Calculations on CO2 in P42/mnm, No. 136 (temperature: 300, bands: hse06, carriers: electrons, doping: 19) with AMSET (r2SCAN's bands fitted to HSE06's, with spin-orbit coupling) yield a mobility of electrons at 300 K by AMSET of 81 cm²/(V s), a mobility of electrons at 300 K by AMSET along the second-best axis of 85 cm²/(V s), a share of polar phonons in the pure crystal's scattering of electrons at 300 K of 88 %, a rate at which polar phonons scatter electrons in the pure crystal at 300 K of 27.1 per ps, a mobility with 10¹⁹ electrons per cm³ at 300 K by AMSET of 20 cm²/(V s) and a conductivity with 10¹⁹ electrons per cm³ at 300 K by AMSET of 32 S/cm.